[PBEsol] Hf2TiSiO8 (I-4m2): cell volume per atom = 11.3 A^3/atom
[PBEsol] SnGeTiO6 (P312): εs = 22.6
[r2SCAN] calcium palladium arsenide Ca2Pd3As (R-3m): density of states within about 0.2 eV of the Fermi energy = 0.422 states/eV per atom
[r2SCAN] AgCNS (C2/c), +3% shear strain between [010] and [100] (remark: doubtful: it relaxed to a cell whose proportions differ from the given one's by over 8%): εs = 10.8
[WC] WSi2C3 (Imm2), -0.75% uniaxial strain along [001]: calculated band gap = 0.00 eV
[TM] Bi3Cs4SbN4 (Cm): density of states within about 0.4 eV of the Fermi energy = 0.601 states/eV per atom
[optB86b-vdW] SnGaAl3As2Se (Cm): electron effective mass = 0.09 m0
[HSE06] Sr-In compound SrIn2 (Imma): density of states within about 0.4 eV of the Fermi energy = 0.307 states/eV per atom
[HSE06] AlTe (aluminum monotelluride) (Fm-3m), -1.5% uniaxial strain along [001] (remark: without LO-TO splitting): top zone-centre optical mode = 172 cm-1
[PBEsol] ordered In0.8Ga0.2N (I-4): cell volume per atom = 14.6 A^3/atom
[MACE-MPA-0 (machine-learned potential)] ordered Ba0.75Sr0.25O (Cmmm): E_f = -2.64 eV/atom
[PBEsol] rubidium lithium zinc oxide RbLiZnO2 (I-4m2): cell volume per atom = 13.9 A^3/atom
[PET-OMAD-S+D3(BJ) (machine-learned potential)] Li-Be-Bi compound LiBeBi (P6_3mc): wavenumber of the lowest-lying optical phonon at the Brillouin zone centre (negative if imaginary) = 71.64 cm-1, average lattice thermal conductivity at 300 K = 11.14 W/m-K, phonon thermal conductivity κph in the plane normal to c at 300 K = 9.082 W/m-K, κL along the c axis at 300 K = 15.26 W/m-K, average lattice thermal conductivity of the isotopically pure crystal at 300 K = 11.18 W/m-K
[r2SCAN] HfTiMoPd (P4mm): lattice parameter a = 3.249 Å, c-axis length = 6.395 Å, ρ = 10.55 g/cm3, mean nearest-neighbour (NN) spacing = 2.764 Å
[r²SCAN+rVV10] lanthanum zinc silicide LaZnSi (Imma) (remark: doubtful: it includes the strain energy of another functional's geometry): E_f = -0.65 eV/atom
[LDA] Sc-Fe compound ScFe (Pm-3m): net magnetization = 0.25 Bohr magnetons per atom
[PBEsol] AgCa2O6I (R3), +3% uniaxial strain along [1-100] (remark: without LO-TO splitting): top zone-centre optical mode = 656 cm-1
[HSE06] Sc-Hg-Zn-Al compound ScHgZnAl (F-43m), on the lattice of ScAgZnAl: calculated band gap = 0.00 eV
[MACE-MPA-0 (machine-learned potential)] La2OCl (R-3m): G_Hill = 38.22 GPa, Young's modulus E in the Hill approximation = 97.67 GPa, elastic stiffness c11 = 122.5 GPa, elastic stiffness c12 = 41.79 GPa, elastic stiffness c13 = 54.58 GPa, elastic stiffness c33 = 112.8 GPa
[TASK] Cd6TeS5 (Cm): mh* (harmonic average over directions) = 0.638 m0
[r2SCAN] Mg-La-Zn-In compound MgLaZn2In (I-4m2): ρ(300 K) = 22.0 μΩ·cm
[r2SCAN] AlGa3PN3 (Pm): calculated band gap = 0.26 eV
[PBEsol] BiCuOTe (bismuth copper oxytelluride) (P4/nmm): E_f = -0.60 eV/atom
[r2SCAN] sodium silver iodide Na4AgI5 (Immm) (remark: without LO-TO splitting): top zone-centre optical mode = 164 cm-1